[r²SCAN] Zn₃Au₂Na [P6/mmm, #191]: shear modulus = 25 GPa, modulus of elasticity = 67 GPa
[r²SCAN] Pd₇Li [Fm3̄m, #225]: shear modulus = 58 GPa, modulus of elasticity = 156 GPa
[r²SCAN] TiHfC [C2/m, #12]: shear modulus = 66 GPa, modulus of elasticity = 171 GPa
[r²SCAN] OsTaZr [P4/nmm, #129]: shear modulus = 100 GPa, modulus of elasticity = 257 GPa
[r²SCAN] NaBaAlH6 [F-43m]: shear modulus = 21 GPa, modulus of elasticity = 51 GPa
[r²SCAN] ordered V₃As₀.₂P₁₂.₈ [C2, #5]: shear modulus = 57 GPa, modulus of elasticity = 138 GPa
[r²SCAN] HfLi₂N₂ [P3̄m1, #164]: shear modulus = 129 GPa, modulus of elasticity = 298 GPa
[r²SCAN] RhZr₂Ge₂ [C2/m, #12]: shear modulus = 74 GPa, modulus of elasticity = 191 GPa